First-principles data

Crystal	Space group	Functional	Result
Ba2CaSn2Sb4	C2/m	r2SCAN+rVV10	field gradient Vzz (Ba) 1.94 ×10²¹ V/m²; field gradient's asymmetry (Ba) 0.52; quadrupole coupling size (Ba) 11.1 MHz; highest NQR line (Ba) 5.77 MHz; field gradient Vzz (Ca) -1.59 ×10²¹ V/m²; field gradient's asymmetry (Ca) 0.82
Se6UZr2	#162	r2SCAN+rVV10	field gradient Vzz (Zr) -0.40 ×10²¹ V/m²; field gradient's asymmetry (Zr) 0.77; quadrupole coupling size (Zr) 1.70 MHz; highest NQR line (Zr) 0.468 MHz; field gradient Vzz (Se) -3.15 ×10²¹ V/m²; field gradient's asymmetry (Se) 0.03
LuNi4Sn	F-43m	r2SCAN meta-GGA	field gradient Vzz (Lu) 0.00 ×10²¹ V/m²; field gradient Vzz (Ni) -4.73 ×10²¹ V/m²; field gradient's asymmetry (Ni) 0.00; quadrupole coupling size (Ni) 18.5 MHz; highest NQR line (Ni) 9.26 MHz; field gradient Vzz (Sn) 0.00 ×10²¹ V/m²
FeMo6Se8	#1	r2SCAN meta-GGA	field gradient Vzz (Fe) -4.85 ×10²¹ V/m²; field gradient's asymmetry (Fe) 0.46
AgAlSeTe	#24	r2SCAN+rVV10	field gradient Vzz (Te) 16.8 ×10²¹ V/m²; field gradient's asymmetry (Te) 0.80; field gradient Vzz (Se) -14.1 ×10²¹ V/m²; field gradient's asymmetry (Se) 0.51
AlO6TeY	#163	r2SCAN meta-GGA	field gradient Vzz (Te) 2.42 ×10²¹ V/m²; field gradient's asymmetry (Te) 0.00; field gradient Vzz (O) 10.1 ×10²¹ V/m²; field gradient's asymmetry (O) 0.50; quadrupole coupling size (O) 6.23 MHz; highest NQR line (O) 1.79 MHz
Br2NaO2U	#38	r2SCAN+U	field gradient Vzz (Na) 0.45 ×10²¹ V/m²; field gradient's asymmetry (Na) 0.78; quadrupole coupling size (Na) 1.12 MHz; highest NQR line (Na) 0.617 MHz
InRu2Y2	#127	r2SCAN meta-GGA	field gradient Vzz (In) 16.5 ×10²¹ V/m²; field gradient's asymmetry (In) 0.00; quadrupole coupling size (In) 307 MHz; highest NQR line (In) 51.2 MHz
Au5La8Rh	#82	r2SCAN meta-GGA	field gradient Vzz (Rh) -23.0 ×10²¹ V/m²; field gradient's asymmetry (Rh) 0.00
Ba3CaO9Tc2	#164	r2SCAN meta-GGA	field gradient Vzz (Ca) -1.04 ×10²¹ V/m²; field gradient's asymmetry (Ca) 0.54; quadrupole coupling size (Ca) 1.02 MHz; highest NQR line (Ca) 0.213 MHz; field gradient Vzz (Tc) 4.52 ×10²¹ V/m²; field gradient's asymmetry (Tc) 0.17
Y3Pd5Ag	P63/mcm	r2SCAN meta-GGA	field gradient Vzz (Y) 3.61 ×10²¹ V/m²; field gradient's asymmetry (Y) 0.60; field gradient Vzz (Ag) -1.53 ×10²¹ V/m²; field gradient's asymmetry (Ag) 0.00
Bi4SiTe7	#164	r2SCAN+rVV10	field gradient Vzz (Si) 0.151 ×10²¹ V/m²; field gradient's asymmetry (Si) 0.00
C17H12BrNO	#2	r2SCAN+rVV10	field gradient Vzz (O) -15.2 ×10²¹ V/m²; field gradient's asymmetry (O) 0.24; quadrupole coupling size (O) 9.44 MHz; highest NQR line (O) 2.80 MHz; field gradient Vzz (N) -7.46 ×10²¹ V/m²; field gradient's asymmetry (N) 0.22
SnTe4Y5	#87	r2SCAN+rVV10	field gradient Vzz (Sn) 4.38 ×10²¹ V/m²; field gradient's asymmetry (Sn) 0.00; field gradient Vzz (Te) 2.15 ×10²¹ V/m²; field gradient's asymmetry (Te) 0.11
Ge2Ni4Sc2Si2Zr	#71	r2SCAN meta-GGA	field gradient Vzz (Sc) 0.99 ×10²¹ V/m²; field gradient's asymmetry (Sc) 0.70; quadrupole coupling size (Sc) 5.28 MHz; highest NQR line (Sc) 1.07 MHz; field gradient Vzz (Zr) 1.17 ×10²¹ V/m²; field gradient's asymmetry (Zr) 0.58
InP4N7	Pmn21	r2SCAN meta-GGA	field gradient Vzz (In) -2.82 ×10²¹ V/m²; field gradient's asymmetry (In) 0.83; quadrupole coupling size (In) 52.6 MHz; highest NQR line (In) 8.25 MHz
B2C2Tm	#127	r2SCAN meta-GGA	field gradient Vzz (B) 1.38 ×10²¹ V/m²; field gradient's asymmetry (B) 0.24; quadrupole coupling size (B) 1.35 MHz; highest NQR line (B) 0.683 MHz; field gradient Vzz (C) 1.76 ×10²¹ V/m²; field gradient's asymmetry (C) 0.20
Ba4C3Cs3F5O9	#186	r2SCAN meta-GGA	field gradient Vzz (Cs) -1.07 ×10²¹ V/m²; field gradient's asymmetry (Cs) 0.27; quadrupole coupling size (Cs) 0.089 MHz; highest NQR line (Cs) 0.019 MHz; field gradient Vzz (C) 2.91 ×10²¹ V/m²; field gradient's asymmetry (C) 0.06
Al3Gd2Rh	#194	r2SCAN meta-GGA	field gradient Vzz (Al) -1.77 ×10²¹ V/m²; field gradient's asymmetry (Al) 0.19; quadrupole coupling size (Al) 6.28 MHz; highest NQR line (Al) 1.87 MHz
Am2IO2	#12	r2SCAN meta-GGA	field gradient Vzz (I) 6.70 ×10²¹ V/m²; field gradient's asymmetry (I) 0.42; quadrupole coupling size (I) 112 MHz; highest NQR line (I) 32.4 MHz
Al3HfTi2	#65	r2SCAN meta-GGA	field gradient Vzz (Hf) 6.75 ×10²¹ V/m²; field gradient's asymmetry (Hf) 0.13; quadrupole coupling size (Hf) 550 MHz; highest NQR line (Hf) 118 MHz; field gradient Vzz (Ti) 2.44 ×10²¹ V/m²; field gradient's asymmetry (Ti) 0.01
C11H9CuN2O6P	#2	r2SCAN+rVV10	field gradient Vzz (Cu) -8.57 ×10²¹ V/m²; field gradient's asymmetry (Cu) 0.19; quadrupole coupling size (Cu) 45.6 MHz; highest NQR line (Cu) 22.9 MHz; field gradient Vzz (P) -3.00 ×10²¹ V/m²; field gradient's asymmetry (P) 0.63
Ba2Cr2CsH11	#139	r2SCAN meta-GGA	field gradient Vzz (Cs) 1.80 ×10²¹ V/m²; field gradient's asymmetry (Cs) 0.00; quadrupole coupling size (Cs) 0.149 MHz; highest NQR line (Cs) 0.032 MHz; field gradient Vzz (Ba) 0.64 ×10²¹ V/m²; field gradient's asymmetry (Ba) 0.00
AlF5Hg	#71	r2SCAN meta-GGA	field gradient Vzz (Al) 1.46 ×10²¹ V/m²; field gradient's asymmetry (Al) 0.67; quadrupole coupling size (Al) 5.17 MHz; highest NQR line (Al) 1.44 MHz
GaPdZr4	#97	r2SCAN meta-GGA	field gradient Vzz (Zr) -6.47 ×10²¹ V/m²; field gradient's asymmetry (Zr) 0.54; quadrupole coupling size (Zr) 27.5 MHz; highest NQR line (Zr) 7.86 MHz; field gradient Vzz (Pd) -2.67 ×10²¹ V/m²; field gradient's asymmetry (Pd) 0.00
Cs4CuSb2Br12	C2/m	r2SCAN+U+rVV10	field gradient Vzz (Cu) -2.29 ×10²¹ V/m²; field gradient's asymmetry (Cu) 0.05; quadrupole coupling size (Cu) 12.2 MHz; highest NQR line (Cu) 6.09 MHz; field gradient Vzz (Sb) -3.31 ×10²¹ V/m²; field gradient's asymmetry (Sb) 0.42
AlCaH6Li	#163	r2SCAN meta-GGA	field gradient Vzz (Li) 0.016 ×10²¹ V/m²; field gradient's asymmetry (Li) 0.00; quadrupole coupling size (Li) 0.015 MHz; highest NQR line (Li) 0.008 MHz; field gradient Vzz (Ca) -0.74 ×10²¹ V/m²; field gradient's asymmetry (Ca) 0.00
Bi2LiMo4O16Rb	#15	r2SCAN meta-GGA	field gradient Vzz (Rb) -5.88 ×10²¹ V/m²; field gradient's asymmetry (Rb) 0.84; quadrupole coupling size (Rb) 19.0 MHz; highest NQR line (Rb) 10.6 MHz; field gradient Vzz (Li) 0.143 ×10²¹ V/m²; field gradient's asymmetry (Li) 0.38
AgLa4Rh	#216	r2SCAN meta-GGA	field gradient Vzz (Rh) 9.82 ×10²¹ V/m²; field gradient's asymmetry (Rh) 0.00; field gradient Vzz (Ag) -2.69 ×10²¹ V/m²; field gradient's asymmetry (Ag) 0.00
Si2Sr3Zn	#14	r2SCAN meta-GGA	field gradient Vzz (Zn) -14.4 ×10²¹ V/m²; field gradient's asymmetry (Zn) 0.03; quadrupole coupling size (Zn) 42.6 MHz; highest NQR line (Zn) 12.8 MHz
BaAgGaGe2	I-4m2	r2SCAN meta-GGA	field gradient Vzz (Ga) -5.52 ×10²¹ V/m²; field gradient's asymmetry (Ga) 0.00; quadrupole coupling size (Ga) 22.8 MHz; highest NQR line (Ga) 11.4 MHz; field gradient Vzz (Ge) -9.24 ×10²¹ V/m²; field gradient's asymmetry (Ge) 0.13
La4PPd12	#107	r2SCAN meta-GGA	field gradient Vzz (La) -2.15 ×10²¹ V/m²; field gradient's asymmetry (La) 0.01; quadrupole coupling size (La) 10.7 MHz; highest NQR line (La) 2.29 MHz